DFT results

fluorite-type PtAl2 (space group Fm-3m), (111) surface, 10.2 Å film | SevenNet-l3i5 (machine-learned potential) | surface energy: 1.0 J/m2
InCu₃O₂(0001) (space group R3̄m, No. 166), film 9.7 angstroms in thickness | r2SCAN | surface energy: 0.2 J/m2
Cu(001), film 5.5 angstroms in thickness | PBEsol (remark: doubtful: it includes the strain energy of another functional's geometry) | surface energy: 1.8 J/m2; vs observed: Cu (Fm-3m): mean surface energy 1.725 J/m²
InN(112̄0), film 3.6 angstroms in thickness | PBE | surface energy: 1.1 J/m2
ordered Ge₀.₅Si₀.₅O₂(001) (space group P2₁/c, No. 14), film 9.4 angstroms in thickness | rigid-ion Morse (force field) | surface energy: 2.1 J/m2
BaHfO₂(112̄0) (space group R3m, No. 160), film 5.6 angstroms in thickness | MACE-MPA-0 (machine-learned potential) | surface energy: 0.1 J/m2
TiNbO₄(100) (space group Cmmm, No. 65), film 13.2 angstroms in thickness | vdW-DF-cx | surface energy: 1.0 J/m2
NiAs-type PtSb (space group P63/mmc), (11-20) surface, 4.2 Å film | PET-MAD-S 1.6 (machine-learned potential) | surface energy: 0.5 J/m2
W2MoSi6 (space group C2/m), (100) surface, 15.7 Å film | PET-MAD-S 1.6 (machine-learned potential) | surface energy: 2.2 J/m2
IrSn4 (space group Ccce), (110) surface, 11.3 Å film | PET-OMAD-S (machine-learned potential) | surface energy: 0.9 J/m2
Y2ScInN4 (space group R3m), (11-20) surface, 8.4 Å film | PBEsol | surface energy: 2.2 J/m2
MnCo₂(0001) (space group P3̄m1, No. 164), film 11.8 angstroms in thickness | PET-OMat-S (machine-learned potential) | surface energy: 2.2 J/m2
Li9Al4 (space group P-1), (110) surface, 8.7 Å film | PET-OMAD-S (machine-learned potential) | surface energy: 0.9 J/m2
SrZrBi2 (space group R-3m), (11-20) surface, 8.6 Å film | PET-OMat-S (machine-learned potential) | surface energy: 0.6 J/m2
AgAl₄(100) (space group C2/m, No. 12), film 12.3 angstroms in thickness | EAM (force field) | surface energy: 1.1 J/m2
L11 NiCu (space group R-3m), (11-20) surface, 6.2 Å film | LDA (remark: doubtful: it includes the strain energy of another functional's geometry) | surface energy: 2.6 J/m2